Simulation summary

When manganese replacing copper (Mn_Cu) in CsCu₄S₃ (space group #123) (1/16 substitution) is calculated with DFT (LDA), the DOS within ~0.4 eV of E_F is 0.434 states/eV per atom, the DOS spin polarization near E_F is 18.08 %, the total spin moment m_s of the cell is 3.895 Bohr magnetons and the max. atomic spin moment m_s is 3.808 Bohr magnetons.